First-principles data

At the r²SCAN level, orthorhombic Y$_7$Pd$_2$S$_2$ (space group Imm2, no. 44) shows a mean atoms-in-molecules (AIM) basin volume for Y of 19.5 Å³, a mean atoms-in-molecules (AIM) basin volume for Pd of 37.4 Å³ and a mean atoms-in-molecules (AIM) basin volume for S of 28.8 Å³.
At the r2SCAN+U level, tetragonal CaCuF$_4$ (space group I4$_1$/a, no. 88) shows a mean atoms-in-molecules (AIM) basin volume for Ca of 11.1 Å³, a mean atoms-in-molecules (AIM) basin volume for Cu of 11.1 Å³ and a mean atoms-in-molecules (AIM) basin volume for F of 13.6 Å³.
At the r2SCAN+rVV10 level, C9H13N5O5 (space group P21) shows a mean atoms-in-molecules (AIM) basin volume for C of 6.9 Å³, a mean atoms-in-molecules (AIM) basin volume for H of 4.6 Å³, a mean atoms-in-molecules (AIM) basin volume for O of 16.4 Å³ and a mean atoms-in-molecules (AIM) basin volume for N of 13.6 Å³.
At the r²SCAN level, monoclinic Rb$_2$SiO$_3$ (space group P2$_1$/c, no. 14) shows a mean atoms-in-molecules (AIM) basin volume for Rb of 26.3 Å³, a mean atoms-in-molecules (AIM) basin volume for Si of 2.9 Å³ and a mean atoms-in-molecules (AIM) basin volume for O of 18.5 Å³.
According to r²SCAN, monoclinic RbLa(CO$_3$)$_2$ (space group C2/c, no. 15) has a mean atoms-in-molecules (AIM) basin volume for Rb of 25.7 Å³, a mean atoms-in-molecules (AIM) basin volume for La of 18.5 Å³, a mean atoms-in-molecules (AIM) basin volume for C of 3.3 Å³ and a mean atoms-in-molecules (AIM) basin volume for O of 16.5 Å³.
According to r2SCAN+rVV10, LuAgTe2 (space group P-421m) has a mean atoms-in-molecules (AIM) basin volume for Ag of 22.4 Å³, a mean atoms-in-molecules (AIM) basin volume for Lu of 15.7 Å³ and a mean atoms-in-molecules (AIM) basin volume for Te of 37.1 Å³.
According to r²SCAN, rhombohedral Pt$_2$AuB (space group R3m, no. 160) has a mean atoms-in-molecules (AIM) basin volume for Pt of 16.6 Å³, a mean atoms-in-molecules (AIM) basin volume for Au of 19.1 Å³ and a mean atoms-in-molecules (AIM) basin volume for B of 5.6 Å³.
According to r²SCAN, rhombohedral K$_2$Pb(OH)$_6$ (space group R-3, no. 148) has a mean atoms-in-molecules (AIM) basin volume for K of 19.0 Å³, a mean atoms-in-molecules (AIM) basin volume for Pb of 13.9 Å³, a mean atoms-in-molecules (AIM) basin volume for O of 16.7 Å³ and a mean atoms-in-molecules (AIM) basin volume for H of 1.9 Å³.